* SrIr2Si2, (100) film, about 8 Å thick (on the ordered crystal's own axes): hybrid DFT (HSE06) theoretical electronic band gap 0.00 eV
* Sr2AlBiO6 (No. 87), (100)-oriented surface, 5.6 Å film: DFT-PBEsol theoretical electronic band gap 0.92 eV
* HfTi2Ga2 (No. 127): HISS theoretical electronic band gap 0.00 eV
* Si7C (I-42m), (100) surface, 10.3 Å film: DFT (LDA) (remark: doubtful: the gap is so narrow that the bands may be crossed or inverted) theoretical electronic band gap 0.13 eV
* Cd3HgSe3S (No. 38): hybrid DFT (HSE06) theoretical electronic band gap 1.08 eV
* VB3 (No. 166), (11-20)-oriented surface, 4.4 Å film: HSEsol theoretical electronic band gap 0.00 eV
* Zr2PtGe (No. 11), (010)-oriented surface, 3.9 Å film: DFT (LDA) theoretical electronic band gap 0.00 eV
* ScCl (R-3m), sheet, 3 layers: HSE06+D3(BJ) theoretical electronic band gap 0.00 eV
* Sb2OSSe (No. 12): HISS+SOC theoretical electronic band gap 1.84 eV
* Y2FeIrGa4 (No. 38), (010)-oriented surface, 8.4 Å film: hybrid DFT (HSE06) (remark: not the ground state) theoretical electronic band gap 0.00 eV
* Pd6AlSn2 (P-62m): hybrid DFT (HSE06) theoretical electronic band gap 0.00 eV
* K2VBr6 (No. 225): r2SCAN+SOC (remark: doubtful: the run may have ended in a false, metastable or unconverged electronic or spin state) theoretical electronic band gap 0.00 eV